Calculated properties

[PET-MAD-S 1.6 (machine-learned potential)] intermetallic Ca2Pd3Ga in R-3m: C44 = 24.20 GPa, νH = 0.312
[MACE-MPA-0 (machine-learned potential)] intermetallic AuAgIn in P4/nmm: C44 = 20.71 GPa, νH = 0.410
[PET-OMat-S (machine-learned potential)] intermetallic Sc2RhGa3 in P63/mmc: C44 = 75.53 GPa, νH = 0.259, longitudinal wave speed cL in a polycrystal = 5.332 km/s, vt (polycrystal) = 3.042 km/s, Debye temperature (elastic) = 391.5 K
[MACE-MPA-0+D3(BJ) (machine-learned potential)] gallium lead bromide Ga2PbBr6 in R3: C44 = 4.97 GPa, νH = 0.236